IrGe4 (P3121), +1% uniaxial strain along [11-20] by r²SCAN → calculated band gap 0.00 eV
Zr2AgNi3In2 (P-4m2), +3% uniaxial strain along [001] by WC → calculated band gap 0.00 eV
RbGaHf2O6 (P4/mmm), biaxial ε∥ = +3%, (110) plane by HSE06@PBE → calculated band gap 3.12 eV
In2Ge2S7 (Fd-3m) by r2SCANh (remark: doubtful: the run may have ended in a false, metastable or unconverged electronic or spin state) → calculated band gap 0.21 eV
ordered Al0.625Ga0.375N (C222) by HSE → calculated band gap 3.71 eV
Y6WO12 (R-3), +2% uniaxial strain along [0001], other dimensions held by HSE → calculated band gap 4.69 eV
WV2S2Se4 (P3m1), +4.5% shear strain between [11-20] and [1-100] by HSE06+D3(BJ) → calculated band gap 0.68 eV
Ti2Mo3 (R-3m), keeping the V2Mo3 lattice by HSE03 → calculated band gap 0.00 eV